Calculated properties

| compound | space group | theory | computed direct band gap [eV] |
|---|---|---|---|
| LiAgAl2S4 | Pc | HSE06 | 4.26 |
| tetragonal TlBiOF2 | P4/nmm | HSE06 | 4.31 |